According to ωB97X-D3(BJ), the formation of W(OH)BrF4 from WOF4 and HBr via gas-phase addition has a H–Br distance in the product (broken bond) of 3.24 angstrom, a Mayer bond order of the broken H-Br bond in the product of 0.00, a r(W–Br) for the bond formed in the product of 2.45 angstrom, a Mayer bond order of the new W-Br bond in the product of 1.09, a r(H–O) for the bond formed in the product of 0.96 angstrom and a Mayer bond order of the new H-O bond in the product of 0.92.

According to ωB97X-D3(BJ), the pre-reaction complex of the gas-phase protolysis W(CH3O)2Br3 + CH3OH → W(CH3O)3Br2 + HBr (doublet) has a H-Br bond distance (bond that forms during the reaction) of 2.49 angstrom and a MBO of the H–Br bond that forms in the reaction of 0.06.

According to ωB97X-D3(BJ), the transition state for formation of Nb(SiHCl2)Br4 and HBr from NbBr5 and SiH2Cl2 by homogeneous vapor-phase silylation (singlet path) has an interatomic distance R(H-Br) of the incipient bond of 1.50 angstrom and a MBO(H···Br) for the bond being formed of 0.68.